{"formula": "K0.5Ag0.5SbO3/SrSn0.75Ge0.25O3 on BaGeO3(001)", "xc": "a dielectric-dependent hybrid with spin–orbit coupling", "remark": "this method failed a lab check: barrier for electrons", "barrier height for electrons going from K₀.₅Ag₀.₅SbO₃ to SrSn₀.₇₅Ge₀.₂₅O₃ [eV]": 2.074}
{"formula": "TiN(001)/Zr-terminated SrZrO₃(101)", "xc": "r2SCAN+rVV10", "interlayer distance at the interface [Å]": 2.09}
{"formula": "tetragonal TiAl(110) on a cubic InP(110) substrate", "xc": "r2SCAN+rVV10", "minimum atom–atom distance between film and substrate [Å]": 2.43, "interface dipole barrier [eV]": -0.43}
{"formula": "LaOBr homobilayer", "xc": "r2SCAN+rVV10", "work of adhesion (W_ad) [J/m2]": 0.401, "shear stiffness [GPa/nm]": 58.9, "interlayer distance between facing atomic planes [Å]": 2.130}
{"formula": "ZrOs/diamond(110) stack", "xc": "r2SCAN", "interface energy [J/m2]": 3.50}
{"formula": "cubic MgPd(110) on a trigonal Si₃N₄(101̄0) substrate", "xc": "r2SCAN+rVV10", "remark": "this method failed a lab check: work of separation", "ideal work of separation (W_sep) [J/m2]": 2.36}
{"formula": "chalcopyrite CuAlTe₂(001) covered by tetragonal CdZnTe₂(001) [zincblende (100)], lattice match 2", "xc": "r2SCAN+rVV10 with HSE06 band edges", "remark": "not checked against measurements", "barrier height for holes going from CdZnTe₂ to CuAlTe₂ [eV]": -0.24, "barrier height for electrons going from CuAlTe₂ to CdZnTe₂ [eV]": -0.82}
{"formula": "Ir(111)/Ta₃N₅(011)", "xc": "r2SCAN+rVV10 with HSE06 band edges", "n-type SBH [eV]": 0.48}
{"formula": "hexagonal BeO(101̄0) on a fcc Al(100) substrate", "xc": "r2SCAN+rVV10", "remark": "an idealized interface; this method failed its lab check", "inverse interfacial capacitance density in the optical limit [m²/F]": 0.0, "added EOT (electronic response only) [Å]": 0.0}
{"formula": "orthorhombic YF₃(010) on a cubic AlP(110) substrate", "xc": "r2SCAN+rVV10", "ideal work of separation (W_sep) [J/m2]": 0.77, "minimum atom–atom distance between film and substrate [Å]": 1.73, "interface dipole barrier [eV]": -1.07}
{"formula": "tetragonal ZrH₂(101)/rhombohedral BaTiF₆(112̄0)", "xc": "r2SCAN+rVV10 with HSE06 band edges", "remark": "this method failed a lab check: a barrier's change between two metals on one substrate", "n-type SBH [eV]": 0.54, "p-type SBH [eV]": 6.10}
{"formula": "interfacial phosphorus impurity on silicon lattice sites, TiSi(001) on Si(111)", "case": "sheet concentration of 1.95×10¹⁴ atoms/cm²", "xc": "HSE06", "remark": "an idealized interface; the same calculation in r2SCAN failed its lab check", "change in n-type Schottky barrier height (doped − undoped) [eV]": -0.11}
{"formula": "crystalline Mo₃Ni deposited on Al₂O₃", "xc": "r2SCAN", "remark": "a learned potential made the glass; this method failed its lab check", "effective work function of the metal on the dielectric [eV]": 4.104}
{"formula": "cubic SiGe(110) on a cubic Ge(110) substrate, lattice match 2", "xc": "r2SCAN+rVV10", "ideal work of adhesion [J/m2]": 2.28, "d_min across the interface [Å]": 2.42, "interface dipole potential step [eV]": 0.24}
{"formula": "crystalline W3Nb on amorphous HfSiO4 with 2 O/nm² between them", "xc": "r2SCAN", "remark": "a learned potential made the glass; this method failed its lab check", "effective work function of the metal on the dielectric [eV]": 4.378}
{"formula": "rhombohedral AlF₃(112̄0) on a 1L-WSe₂ substrate", "xc": "r2SCAN+rVV10", "remark": "this method missed its lab check", "cross-plane DC dielectric constant of the film": 4.78}
{"formula": "AlB2-type ThNi₂(0001)/cubic Cs₂PbCl₆(111)", "xc": "r2SCAN+rVV10 with HSE06 band edges", "remark": "this method failed a lab check: a barrier's change between two metals on one substrate", "n-type SBH [eV]": -0.52, "p-type SBH [eV]": 2.94}
{"formula": "Cu(001) on BaO-ended BaSnO3(001) (cubic perovskite structure)", "xc": "r2SCAN+rVV10", "remark": "this method failed a lab check: a work of adhesion's change between two substrates", "separation work [J/m2]": 0.70, "adhesion energy W_ad (capped at twice the metal's surface energy) [J/m2]": 0.70, "wetting angle θ [deg]": 131}
{"formula": "Al(111)/1L-WSSe (S side down) contact", "xc": "r2SCAN+rVV10", "work of adhesion W_adh for rigid separation [J/m2]": 0.387, "equilibrium interlayer distance d_eq [Å]": 3.271, "contact work function [eV]": 4.188, "VL shift on addition of the two-dimensional layer [eV]": -0.414}
{"formula": "Ni₂Ge/InGaP₂(110) stack", "xc": "r2SCAN with HSE06 band edges", "remark": "this method failed a lab check: a barrier's change between two contacts on one III–V crystal; this method failed a lab check: a barrier's change between two nitrides or other such compounds on Si or Ge", "n-type SBH [eV]": 0.81, "p-type SBH [eV]": 0.93}
{"formula": "Ir₃Sb deposited on ZrO₂", "xc": "r2SCAN", "remark": "a learned potential made the glass; this method failed a lab check: effective work function on HfO₂", "effective work function of the metal on the dielectric [eV]": 4.769}
{"formula": "δ-Ni₂Si(100)/rhombohedral Ba₂PCl(101̄4)", "xc": "r2SCAN+rVV10 with HSE06 band edges", "remark": "this method failed a lab check: a barrier's change between two metals on one substrate", "n-type SBH [eV]": 0.56, "p-type SBH [eV]": 1.25}
{"formula": "BeZn on amorphous ZrO2", "xc": "r2SCAN", "remark": "a learned potential made the glass; this method failed a lab check: effective work function on HfO₂", "effective work function of the metal on the dielectric [eV]": 3.732}
{"formula": "Pb(111)/AlF₃(112̄0)", "xc": "r2SCAN+rVV10", "interlayer distance at the interface [Å]": 2.94}